Formula & Symmetry & Case & Theory & Remark & Result \\
\hline
amorphous Si3N4 surface with F and NH densities of 4.3 and 4.3 nm⁻², respectively & - & O atom (in C2H3O2; bonded to C, and to Si of the surface) of reacted acetic acid (split into C2H3O2 (on Si) and H (on N)), adsorbate coverage of 0.86 per nm² & PBEsol ΔSCF on r2SCAN+rVV10 geometries & its lab check passed, but had no case like this; one small patch, and a learned potential made the glass; the surface is metastable, as it has a lower form; other products may be lower & core-level O 1s binding energy (from the vacuum level of the adsorbate-free surface, calibrated to one measured line) 537.63 eV \\
amorphous Ga-Zn oxide (Ga:Zn = 1:5) & - & O atom (bonded to 4 Zn; 2.10 Å from the defect) at interstitial H (charge -1; as a hydroxyl; nearest metals Zn at 2.4 Å, Zn at 2.5 Å, Zn at 2.6 Å, Zn at 2.6 Å and Zn at 2.8 Å) & HSE06 on r2SCAN geometries & such values missed their lab check; a learned potential made the glass; it may ionize in a larger cell; metals trap two of the electrons, and in HSE06 such forms are almost never as stable as charge +1; includes a lasting rearrangement of the glass & quadrupole coupling C_Q of ¹⁷O -1.21 MHz \\
O in-diffusion at Si/Ti-terminated Ti5Si3(0001) & - & 5 O adatoms per cell (10.4 per nm²), the least tightly bound one going from its lowest-energy adsorbed state to its lowest-energy absorbed state up to 2.15 Å deep, the rest staying on the surface & RPBE on rescaled rev-vdW-DF2 geometries & not checked against measurements; metastable, as a structure with one of the layer's atoms under the surface lies lower; the saddle leads to a state with another adatom moved & overall barrier (without zero-point energy) 0.64 eV \\
amorphous In-Ga-Zn oxide (In:Ga:Zn = 3:1:1) & - & O atom (neighbours Zn at 1.84 Å (which has 4 O), Ga at 1.87 Å (4 O), In at 2.16 Å (6 O); 2.16 Å from the defect) at an O vacancy (charge +2; the missing O was bonded to 1 In, 1 Ga and 1 Zn; nearest metals In at 2.1 Å, Ga at 2.1 Å, Zn at 2.4 Å, In at 3.2 Å and Ga at 3.3 Å), 1 eV broadening, energy scale calibrated to ZnO's measured peak & r2SCAN with half a core hole & not checked against measurements; a learned potential made the glass & peak cross-section of the O K-edge absorption (1st of 4 peaks) 1.06 Mb; peak cross-section of the O K-edge absorption (2nd of 4 peaks) 0.91 Mb; peak cross-section of the O K-edge absorption (3rd of 4 peaks) 0.92 Mb; peak cross-section of the O K-edge absorption (4th of 4 peaks) 0.66 Mb \\
bare monoclinic HfO2(001) & - & etch step SF6(g) → 2 F (each on 2 Hf) + SF4 (on 1 O), with the surface's O-Hf formed, and Hf-O parted (SF6 breaking its S-F bond), 1.06 nm² cell & transition-state theory on rev-vdW-DF2//r2SCAN+rVV10 & not checked against measurements; the surface is metastable, as it has a lower form & log10 of the rate of crossing the barrier in s⁻¹ (from the gas at 1 Torr, per free site, 25 °C) -6.9; log10 of the rate of crossing the barrier in s⁻¹ (from the gas at 1 Torr, per free site, 250 °C) -2.4; log10 of the rate of crossing the barrier in s⁻¹ (from the gas at 1 Torr, per free site, 600 °C) 0.2; log10 of the rate constant of crossing the barrier in s⁻¹ (from the adsorbed state, 25 °C) 0.5; log10 of the rate constant of crossing the barrier in s⁻¹ (from the adsorbed state, 250 °C) 6.2 \\
gaseous FNO2 & - & name: nitryl fluoride & binary-encounter-Bethe (BEB) theory on Hartree-Fock orbitals with an ωB97M-V threshold & this method missed its lab check & peak total electron-impact ionization cross section 4.71 Å² \\
bare (110)-oriented NiAl surface & - & ordered monolayer of the phosphonic acid C11H25O4P (R-PO(OH)2 → RPO3H* + ½ H2, R = 11-hydroxyundecyl), 2-molecule cell, 3.46 molecules/nm² & rev-vdW-DF2 & - & number of gauche bonds in the tails 0 per cell; mean number of bonds to the surface 2 per molecule; mean bond length from the molecule's O to the surface's Al 1.90 Å \\
4H-SiC & P63mc & B on C's site next to Ge on Si's site, 4H polytype, charge +1, spin 1, on the hexagonal site of Si and the quasi-cubic site of C, about C1 symmetry, nucleus: Ge with 3 C at 1.94 to 1.96 Å and 1 B at 2.04 Å, part of the defect, 2.04 Å from the atom with the most spin & PBEsol on HSE06 geometries & the ground state is unsure & net spin on the atom (in its Voronoi cell) 0.067 electrons \\
sapphire (aluminum(III) oxide) & - & Mo atom occupying an Al lattice site (MoAl), M_tot = 2 μ_B at q = +1, M_tot = 3 μ_B at q = 0 & r2SCAN + one-dimensional multiphonon theory with HSE06 coupling & other routes probably dominate; such values missed their lab check badly, and real capture can be far faster & direct multiphonon capture cross-section at 300 K (hole capture at charge 0) 5.3e-20 cm² \\
bare Ag(111) & - & reaction NH3 → NH2* + H* (dissociative adsorption), 1.15 nm² cell & rev-vdW-DF2//r2SCAN+rVV10 & r2SCAN+rVV10 missed its lab check on barriers & activation barrier (from the adsorbed state) 2.17 eV; transition-state energy (relative to the separated reactants) 1.68 eV; reverse barrier 0.69 eV \\
bixbyite diindium trioxide & Ia-3, no. 206 & complex formed by a Mo atom occupying an In lattice site and a C atom occupying an O lattice site (MoIn–CO), lowest-energy configuration for each charge state & DFT-HSE06 & not checked against measurements & slope of the formation energy with tensile biaxial strain in the (001) plane (charge +3, Fermi level at the valence band top, minimum over orientations) -111 meV/%; slope of the formation energy with tensile biaxial strain in the (001) plane (charge +3, Fermi level at the valence band top, maximum over orientations) 19 meV/%; slope of the formation energy with tensile strain under uniaxial stress along [110] (charge +3, Fermi level at the valence band top, minimum over orientations) -68 meV/%; slope of the formation energy with tensile strain under uniaxial stress along [110] (charge +3, Fermi level at the valence band top, maximum over orientations) 18 meV/% \\
baddeleyite (zirconium(IV) oxide) & - & Pd atom occupying a Zr lattice site (PdZr), charge +2, spin 1, about C1 symmetry, nucleus: Zr with 7 O at 2.03 to 2.33 Å, 2.33 Å from the atom with the most spin & DD-PBE0 on HSE06 geometries & hardly checked against measurements for such a metal; a lower, rearranged state exists; the isotropic part is numerically unsure by about 3 MHz; the isotropic part lacks core polarization & isotropic ⁹¹Zr hyperfine coupling a 8.19 MHz \\
(101)-oriented alpha-cristobalite SiO2 with 4.9 Q3 Si-OH surface sites per nm² & - & band of the antisymmetric deformation of CH3 bonded to C (mixed with the scissor of CH2 bonded to C and N; 4 modes per cell) at the reacting site after the step O-SiMe3* + SiH2(NEt2)2 → O-SiH2(NEt2)* + SiMe3(NEt2) (earlier: SiMe3(NMe2) binds at O-H and loses NMe2 as HNMe2), in-plane cell area of 1.6 nm² & r2SCAN+rVV10 & the product may have lower forms & share of the named motion in the band 73 % \\
isolated slab with 6 metal-atom layers built from bulk ferroelectric Pca21 Hf0.5Zr0.5O2 in the (010) orientation & - & [001] polar axis, Hf and Zr on alternating atomic planes, NH3 adsorbed on both surfaces at 2 per 27 Å² each & HSE06 on r2SCAN+rVV10 geometries & not checked against measurements; the bare film is only metastable & energy change from the bare film (per NH3 taken up, negative if favorable) -1.026 eV \\
fluorine interstitial (F_i) in amorphous Ga-Zn oxide with Ga:Zn = 1:1 & - & Fermi level at the conduction band edge, relative to ½F2 & HISS & a learned potential made the glass; not checked against measurements & standard deviation over sites of the formation energy (charge -1) 0.35 eV \\
a-In–Ga–Zn–O with cation ratio In:Ga:Zn = 5:1:3 & - & O atom (bonded to 3 In and 1 Zn; 3.20 Å from the defect) at an O vacancy (charge 0; the missing O was bonded to 2 In and 2 Zn; nearest metals Zn at 1.5 Å, In at 1.9 Å, In at 2.0 Å, Zn at 2.9 Å and Zn at 3.5 Å) & LAK on r2SCAN geometries & such values missed their lab check; a learned potential made the glass; the structure isn't a minimum in HSE06 & quadrupole coupling C_Q of ¹⁷O -1.97 MHz \\
pristine Pt(111) & - & Cl atom (bonded to 3 Pt of the surface) of the adsorbed product of the step TiCl4 → TiCl3* + Cl*, adsorbate coverage of 0.94 per nm² & PBEsol ΔSCF on r2SCAN+rVV10 geometries & not checked against measurements; the program warned about the relaxation's electronic state; the product may have lower forms & core-level Cl 2p3/2 binding-energy shift (relative to Cl bonded to Ti in gaseous TiCl4, after adding the adsorbate-free surface's work function) -1.63 eV \\
isolated slab with 6 metal-atom layers built from bulk ferroelectric Pca21 HfO2 in the (100) orientation & - & 2 Nd_Hf (2nd cation layer) + 1 V_O per 1×2 cell, cell area 51 Å², clean slab, polar axis ∥ [001] & r2SCAN+rVV10 & not checked against measurements; the doped film is only metastable & solution energy (taking up hexagonal Nd2O3 and giving off monoclinic HfO2) 0.657 eV per Nd; change on doping in the vacuum-level step (face near the dopants minus far face) -0.96 eV \\
ScAl & Pm-3m & Sn on Al's site, rich limits set by the pure elements or spontaneous vacancies, ignoring other compounds & DFT-r2SCAN & not checked against measurements & solution energy (Sc-rich, Sn from bulk Sn) -0.91 eV; solution energy (Al-rich, Sn from bulk Sn) 0.07 eV \\
Al2O3 on In0.5Ga0.5As(001) (cation-term.) & - & O atom (bonded to 1 Al at 1.80 Å, 1 Ga at 2.00 Å and 1 In at 2.14 Å; 5.0 Å from the defect's centre; 0.1 Å into the amorphous Al2O3 from the interface) at an O vacancy (charge 0; at the interface) in a stack & HSE06 ΔSCF & atoms' shifts narrowly missed their lab check; one small model of the interface; the alloy is an ordered stand-in; includes a wider rearrangement of the stack; its carriers may lie in a trap of the stack's own; atoms move off their sites & core-level O 1s binding-energy shift (relative to the same atom without the defect) 0.87 eV \\
TiN(100) (clean surface) & - & Si atom (in SiH2; bonded to 2 H, and to N of the surface) of the adsorbed product of the step SiH3* → SiH2* + H* (earlier: SiH3(NiPr2) dissociates at its bond to NiPr2), adsorbate coverage of 0.86 per nm² & RPBE ΔSCF on r2SCAN+rVV10 geometries & its lab check passed, but had no case like this; the product may have lower forms & core-level Si 2p3/2 binding energy (from the Fermi level, calibrated to one measured line) 100.46 eV \\
a-In–Ga–Zn–O with cation ratio In:Ga:Zn = 1:1:4 & - & Zn atom (neighbours O at 1.92, 2.02 and 2.14 Å; H at 1.60 Å; nearest metal Zn at 2.99 Å; 1.6 Å from the defect) at an O vacancy holding one H (charge 0; as H on metal; the missing O was bonded to 1 Ga and 2 Zn; nearest metals Zn at 1.7 Å, Ga at 1.8 Å, Zn at 2.1 Å, Zn at 3.1 Å and Zn at 3.2 Å) & DFT-r2SCAN & not checked against measurements; a learned potential made the glass; it may ionize in a larger cell; the isotropic part lacks core polarization; this form is never the stable one in HSE06 & isotropic ⁶⁷Zn hyperfine coupling 41.0 MHz; principal ⁶⁷Zn hyperfine value (smallest in size) 36.8 MHz; principal ⁶⁷Zn hyperfine value (middle in size) 38.5 MHz; principal ⁶⁷Zn hyperfine value (largest in size) 47.8 MHz \\
amorphous In-Ga-O with In:Ga = 2:1 & - & In atom (bonded to 5 O; to 6 O without the defect; 2.14 Å from the defect) at an O vacancy (charge +2; the missing O was bonded to 3 In and 1 Ga; nearest metals Ga at 1.8 Å, In at 2.1 Å, In at 2.1 Å, In at 2.6 Å and Ga at 3.8 Å) & DFT-r2SCAN & such values missed their lab check, which had only other elements; a learned potential made the glass; includes a lasting rearrangement of the glass & quadrupole coupling C_Q of ¹¹⁵In -174 MHz; field-gradient asymmetry η 0.69 \\
the gas-phase protolysis V(N(CH3)2)4 + CH3OH → V(N(CH3)2)3(CH3O) + HN(CH3)2 & - & - & transition-state theory with Eckart tunneling on PBE0-D3(BJ)//ωB97X-D3(BJ) & the same calculation in ωB97M-V missed its lab check on rates & log10 of the rate constant in cm³ molecule⁻¹ s⁻¹ (100 °C, high-pressure limit) -17.3; log10 of the rate constant in cm³ molecule⁻¹ s⁻¹ (200 °C, high-pressure limit) -16.8; log10 of the rate constant in cm³ molecule⁻¹ s⁻¹ (300 °C, high-pressure limit) -16.4; log10 of the rate constant in cm³ molecule⁻¹ s⁻¹ (400 °C, high-pressure limit) -16.2 \\